DFT results

DFT-r2SCAN gives LaPdSi (space group P21/c) an energy of formation of -0.99 eV/atom.
DFT-r2SCAN gives PtPd₃Hf₂ (space group P4mm, no. 99) an energy of formation of -0.91 eV/atom.
r2SCAN+rVV10 gives La3YSb2 (space group Ibam) an energy of formation of -1.04 eV/atom.
DFT-r2SCAN gives Zn₂CuCa₆ (space group Immm, no. 71) an energy of formation of -0.07 eV/atom.
r2SCAN+U gives KNiOs2O8 (space group C2/m) an energy of formation of -1.27 eV/atom.
r2SCAN+U predicts that PuZnRbF₆ (space group Imma, no. 74) has an energy of formation of -3.37 eV/atom.
r2SCAN+rVV10 gives Y5Bi3 (space group P63/mcm) an energy of formation of -0.89 eV/atom.
r2SCAN+rVV10 predicts that ordered Rb₀.₅K₀.₅ZnAs₀.₅P₀.₅ (space group P3m1, no. 156) has an energy of formation of -0.57 eV/atom.
r2SCAN+rVV10 gives AgLaBaTeSe₂ (space group Cmcm, no. 63) an energy of formation of -1.73 eV/atom.
DFT-r2SCAN gives Zn₂AuBa₄ (space group Cmcm, no. 63) an energy of formation of -0.29 eV/atom.
DFT-r2SCAN predicts that CaMnTa2N4 (space group Cmcm) has an energy of formation of -1.14 eV/atom.
DFT-r2SCAN predicts that MgRh2Ga (space group P4/mmm) has an energy of formation of -0.72 eV/atom.
DFT-r2SCAN predicts that Al₉Fe₂La (space group P6/mmm, no. 191) has an energy of formation of -0.29 eV/atom.
DFT-r2SCAN gives CoLaAsN (space group P4/nmm, no. 129) an energy of formation of -0.95 eV/atom.
DFT-r2SCAN predicts that Sr2PdPt4Sn3 (space group P-4m2) has an energy of formation of -0.77 eV/atom.
DFT-r2SCAN predicts that Ir₄La₂LiGe₃ (space group P4̄m2, no. 115) has an energy of formation of -0.82 eV/atom.